Simulation summary

Formula, Symmetry, Method, K_0 [GPa]
Y₃N₂F₂, "Cmcm, no. 63", r2SCAN+D4, 103
Dy₂ScAlO₆, "P2₁/c, no. 14", r2SCAN+rVV10, 204
VPt₃, "P6₃/mmc, no. 194", r²SCAN, 255
Hf₃Be₄C₅, "R3̄m, no. 166", r²SCAN, 218
BeSiO₃, "C222, no. 21", r²SCAN, 137
K₃Nb₃O₆(BO₃)₂, "P31m, no. 157", r²SCAN, 125
Li₄Cu₂TaVS₈, "P4̄m2, no. 115", r²SCAN, 18
CoN, F-43m, r2SCAN+rVV10, 206
Nd₂BiTe₄, "Imma, no. 74", r2SCAN+rVV10, 38
FeOsSi₄, "Cmce, no. 64", r²SCAN, 204
In₂ZrS₅, "P3̄m1, no. 164", r2SCAN+rVV10, 39
BaCa₂WO₆, "R3, no. 146", r2SCAN+U, 114
V₂Mo₂O₁₁, "P1̄, no. 2", r2SCAN+U, 83
MoSi₂N₄, "R3m, no. 160", r²SCAN, 103
InAsS₄, "I4̄, no. 82", r²SCAN, 19
SrAu₄Zn, "P6̄m2, no. 187", r²SCAN, 95